First-principles data

- monoclinic Hf1 Si4 Ti2 W1 [Pm]: PBEsol shortest Si nearest-neighbour distance 2.395 Å, first-shell Si bond distance (max.) 2.811 Å